Simulation summary

Crystal; System; Method; Remark; ΔQ in the one-dimensional configuration coordinate diagram (+2/+1) [amu^½ Å]; Largest single-atom relaxation between charge states +2 and +1 [Å]
c-In2O3; Mo substitutional on In neighboring a vacant In site (MoIn–VIn), first In site 6-coordinate by O, mean 2.19 Å, second In site 6-coordinate by O, mean 2.19 Å, spin-only moments 0 μB (charge +2) and 1 μB (charge +1), charge +1 in a higher-lying local minimum; DD-r2SCAN; one charge is never the lowest (negative U); 2.69; 0.31